Pb3SnSe3Br2 [P3m1]
functional: r2SCAN+rVV10, averaged at 300 K
direction-averaged hole mass: 0.33 m_0

Li2CaO2 (lithium calcium oxide) [P-3m1]
functional: a calculation of effective masses (r2SCAN on HSE06's structure, without spin-orbit coupling)
direction-averaged hole mass: 1.87 m_0
electron density-of-states effective mass: 2.24 m_0
smallest principal value of the conduction-band effective mass tensor: 0.66 m_0
heaviest principal electron mass: 2.35 m_0
energy separation to the next conduction band at the CBM: 2.95 eV
valence-band DOS effective mass: 3.65 m_0

CaPb2GeS4 [R-3m]
functional: r2SCAN, averaged at 300 K
direction-averaged hole mass: 0.25 m_0

TlNbO4 (thallium niobium oxide) [P2/c]
functional: a calculation of effective masses (r2SCAN on HSE06's structure, without spin-orbit coupling)
direction-averaged hole mass: 1.97 m_0
electron density-of-states effective mass: 1.60 m_0
smallest principal value of the conduction-band effective mass tensor: 0.64 m_0
heaviest principal electron mass: 1.63 m_0
energy separation to the next conduction band at the CBM: 0.61 eV
valence-band DOS effective mass: 7.10 m_0